DFT results

Within LDA, LaSeCl [Pnma] (remark: doubtful: it includes the strain energy of another functional's geometry) is found to have a formation enthalpy of -2.34 eV per atom. Fe3Zr8Ge [P422] was studied in PET-OMat-S (machine-learned potential) (remark: doubtful: it relaxed to a cell whose proportions differ from the given one's by over 8%), where its B_0 equals 100 GPa.